A (001)-oriented surface of MgIn4Ga4 in I4/mmm (9.4 Å thick film) was studied in PET-OMat-S (machine-learned potential), where its surface energy equals 0.38 J/m².
Within DFT (PBEsol), Ga substituting for Cd (site 1 of 5) in Cd5ZnS5Te in P3m1 (1 in 20) is found to have a substitution energy of 0.78 eV.
The (10-10) surface of MgY3N in R-3c (3.9 Å film) was studied in DFT (PBEsol), where its density of states within about 0.2 eV of the Fermi level equals 1.224 states/eV per atom.
A (001)-oriented surface of Co5Pd2 in C2/m (15.1 Å thick film) was studied in DFT (r2SCAN), where its work function equals 4.52 eV.